Computed values

[r2SCAN] AlNi in Pm-3m, substitutional Hf on the Ni sublattice at an anti-phase boundary on (110), fault vector 1/2[1-11], slid laterally off the ideal configuration (remark: not checked against measurements): segregation energy at the site closest to the fault plane (negative = bound) = -0.835 eV
[PBEsol on r2SCAN geometries] Cu in Fm-3m, silver replacing copper at the intrinsic stacking fault on the (111) plane (remark: not checked against measurements): segregation energy at the site closest to the fault plane (negative = bound) = -0.015 eV
[r2SCAN+rVV10 on rescaled rev-vdW-DF2 geometries] Ag in place of one Ni atom in the top plane of the Ni-terminated δ-Ni2Si(100) surface, axes b < a < c (remark: the same calculation in rev-vdW-DF2 missed its lab check on pure metals): energy of the impurity at this site relative to the same kind of site 4.4 Å deep (negative means more stable here) = -1.48 eV
[PBEsol on r2SCAN geometries] SiC in F-43m, substitutional O on the Si sublattice at an anti-phase boundary on (110), laterally displaced from the ideal structure, net charge 0 e (e > 0) (remark: not checked against measurements): segregation energy at the site closest to the fault plane (negative = bound) = -4.066 eV